We ran RPBE on r2SCAN+rVV10 geometries on one tungsten atom on a suspended hexagonal BN single layer with one nitrogen monovacancy (remark: the same calculation in r2SCAN+rVV10 missed its lab check) and found that its adsorption energy at the most stable site, relative to the isolated atom (positive = bound) is 4.11 eV, its energy at the top of the pass-through barrier, relative to the atom far from the sheet is -1.38 eV, its ΔE at the most stable site, relative to an adatom on the defect-free sheet is -4.23 eV and its ΔE_TS for passing through the sheet (ref. adatom on pristine sheet) is -1.49 eV. When Ag migration by the vacancy mechanism in TiC (Fm-3m) (on Ti's site, paired with a vacancy of Ti) is calculated with r2SCAN (remark: not checked against measurements; a lower path may be missing; activation energies built on it missed their lab check), the migration energy for three-dimensional diffusion is 6.13 eV and the peak energy of the highest impurity–vacancy exchange step, measured from the most strongly bound impurity–vacancy pair is 6.13 eV. We ran ωB97X-D3(BJ) on gaseous TaCl4(NH2)⁻ (doublet, anion of: amidotetrachlorotantalum) and found that its highest chlorine atomic spin population (Hirshfeld) is 0.06 and its Hirshfeld N_α − N_β for the amido ligand is 0.05. We ran r2SCAN+rVV10//rev-vdW-DF2 on Al(N(CH3)2)2(iPr-amd) adsorbed on Al-terminated θ-CuAl2(001) (iPr-amd: N,N'-diisopropylacetamidinate) (remark: the same calculation in rev-vdW-DF2 missed its lab check on binding energies) and found that its harmonic Gibbs free energy of adsorption at 10 Pa and 200 °C is -0.57 eV, its harmonic Gibbs free energy of adsorption at 10 Pa and 300 °C is -0.20 eV and its harmonic Gibbs free energy of adsorption at 10 Pa and 400 °C is 0.17 eV. When the (Ge_In + C_O) complex in bixbyite In2O3 (charge +3, C1 symmetry, local vibrational mode: the highest of 4, mainly a stretch of O-C) is calculated with PBEsol at r2SCAN's lattice (remark: its lab check passed, but had no case like this), the harmonic vibrational frequency is 1380 cm^-1. We ran RPBE on the CsCl-type RuAl(110)–O–CsCl-type RuAl(110) junction with 28.6 O atoms per nm² (stack order bottom → top, close-packed rows ∥) (remark: the same calculation in r2SCAN missed its lab check; an idealized interface; the parted faces rebuild; a lower structure may exist) and found that its work of separation at the weakest cut is 1.64 J/m2. When tetrakis(dimethylamido)hafnium adsorbed on a full inhibitor layer of acetylacetone (enol) (bound by Hacac → C5H7O2* + ½ H2; 2.7 per nm²) on Cu (111), bare (simulation cell cross-section 1.48 nm²) is calculated with rev-vdW-DF2//r2SCAN+rVV10 (remark: not checked against measurements; includes a rearrangement of the surface; the inhibitors move aside, over an unknown barrier), the adsorption energy for molecular (undissociated) adsorption, negative if favorable is -1.16 eV. We ran PBEsol on perovskite BaSnO3 (stress-free, space group I4/mcm, pseudocubic axes a ≤ b ≤ c) (remark: its symmetry isn't settled) and found that its lattice constant a is 4.119 Å, its b is 4.119 Å, its length of lattice vector c is 4.130 Å and its volume per formula unit is 70.06 Å3. We ran r2SCAN + Boltzmann transport with a constant relaxation time on NbRh3 (P63/mmc) (r2SCAN structure) (remark: this method missed its lab check on Hall coefficients for a constant mean free path; may not be converged) and found that its ordinary R_H at 295 K (H ∥ a, low-field limit, negative if electron-like) is 2.29 ×10⁻¹⁰ m³/C, its weak-field ordinary Hall constant at 295 K for a c-axis field (positive if hole-like) is 4.66 ×10⁻¹⁰ m³/C and its low-field ordinary Hall constant at 295 K, averaged over field directions (positive if hole-like) is 3.08 ×10⁻¹⁰ m³/C. When a C atom (in C10H9ClHf; bonded to H, 2 C and Hf, and to Mo of the surface; one of 2 alike) of reacted HfCp2Cl2 (split into C10H9ClHf (on Mo), H (on Mo) and Cl (on Mo)) on bare (110)-oriented molybdenum surface (surface coverage 0.89 nm⁻²) is calculated with r2SCAN on r2SCAN+rVV10 geometries (remark: other products may be lower), the Bader effective charge of carbon in the ground state is -0.32 e, the C Bader charge (core-hole state, incl. hole charge) is -1.30 e, the gain in QTAIM electron population of the adsorbate due to the core hole (exaggerates the charge transfer) is 0.81 and the range of initial-state C 1s core-level shifts among like atoms (max − min) is 0.29 eV. We ran ωB97M-V/SMD//B3LYP-D4 on the intermediate in the aqueous oxidation of the Ge-Si bond of GeH-Si at a corner of a ten-atom cage cut from silicon and capped with H, as on a (111) face, with Si elsewhere (a cluster model of SiGe) by H2O2 (3 further explicit waters, etchant at 1 mol/L, multistep oxidation; at this point: with the bond whole) and found that its Ge–Si(leaving group) Wiberg bond index is 0.69, its IAO atomic charge at the Ge centre is -0.24 e and its partial charge on the leaving silicon from intrinsic atomic orbital analysis is 0.56 e. We ran ωB97M-V/SMD//B3LYP-D4 on the transition state in the aqueous cleavage of the Si-C bond of Si(OH)3-CH=CH2 (a cluster model of a low-k film, as made or after a plasma) by water (3 further explicit waters, in pure water, direct path with no adduct; at this point: Si-O forms, Si-C breaks and 4 H transfers) and found that its Si–C(leaving group) Wiberg bond index is 0.43, its IAO atomic charge at the Si centre is 1.80 e, its partial charge on the leaving carbon from intrinsic atomic orbital analysis is -0.62 e and its WBI of the forming Si–O bond is 0.57.